DFT results

Within r2SCAN, FrAlF4·2H2O (C2/c) is found to have a nearest neighbours (O–H) of 0.99 Å, a nearest neighbours (H–F) of 1.58 Å, a nearest neighbours (Al–F) of 1.79 Å and a nearest neighbours (Fr–F) of 3.09 Å. Within r2SCAN, BaMgIn3 (I4mm) is found to have a nearest neighbours (Mg–In) of 2.85 Å and a nearest neighbours (Ba–In) of 3.72 Å. ordered In0.2Ga0.4Al0.4 (P4/mbm) was studied in r2SCAN, where its nearest neighbours (Ga–Al) equals 2.76 Å and its nearest neighbours (In–In) equals 2.91 Å. Y2Ga5 (C2/m) was studied in r2SCAN, where its nearest neighbours (Ga–Ga) equals 2.40 Å and its nearest neighbours (Y–Ga) equals 3.01 Å. Within r2SCAN, Zr8In2C3N3 (P-3m1) is found to have a nearest neighbours (Zr–C) of 2.24 Å, a nearest neighbours (Zr–N) of 2.27 Å and a nearest neighbours (Zr–In) of 3.13 Å. Pd2Ga (Pnma) was studied in r2SCAN, where its nearest neighbours (Pd–Ga) equals 2.55 Å. Within r2SCAN, LiAl(SeO4)2 (C2/m) is found to have a nearest neighbours (Se–O) of 1.60 Å, a nearest neighbours (Al–O) of 1.85 Å and a nearest neighbours (Li–O) of 1.98 Å. NaLiMnO3 (C2/m) was studied in r²SCAN+U, where its nearest neighbours (Mn–O) equals 1.90 Å, its nearest neighbours (Li–O) equals 1.98 Å and its nearest neighbours (Na–O) equals 2.20 Å. Rb2ZnSnBr6 (R-3) was studied in r²SCAN+rVV10, where its nearest neighbours (Zn–Br) equals 2.61 Å, its nearest neighbours (Sn–Br) equals 2.91 Å and its nearest neighbours (Rb–Br) equals 3.45 Å. Within r2SCAN, La2Pt4Ga3Sn (P-4m2) is found to have a nearest neighbours (Pt–Ga) of 2.48 Å, a nearest neighbours (Pt–Sn) of 2.64 Å and a nearest neighbours (La–Pt) of 3.36 Å. Within r²SCAN+rVV10, CsScBr4 (C2/c) is found to have a nearest neighbours (Sc–Br) of 2.54 Å and a nearest neighbours (Cs–Br) of 3.48 Å. Within r2SCAN, HfAsSe (Immm) is found to have a nearest neighbours (As–As) of 2.47 Å and a nearest neighbours (Hf–Se) of 2.71 Å. Within r2SCAN, MgTaNi14 (P4/mmm) is found to have a nearest neighbours (Ni–Ni) of 2.45 Å, a nearest neighbours (Mg–Ni) of 2.51 Å and a nearest neighbours (Ta–Ni) of 2.51 Å. Rb3Ag2CeBr9 (C2/m) was studied in r²SCAN+rVV10, where its nearest neighbours (Ag–Br) equals 2.69 Å, its nearest neighbours (Ce–Br) equals 2.79 Å and its nearest neighbours (Rb–Br) equals 3.40 Å. KTl2InF6 (I4/m) was studied in r2SCAN, where its nearest neighbours (In–F) equals 2.08 Å, its nearest neighbours (K–F) equals 2.55 Å and its nearest neighbours (Tl–F) equals 2.82 Å. Within r2SCAN, Sc8GeP3Te4 (R-3m) is found to have a nearest neighbours (Sc–P) of 2.65 Å, a nearest neighbours (Sc–Ge) of 2.68 Å and a nearest neighbours (Sc–Te) of 2.96 Å.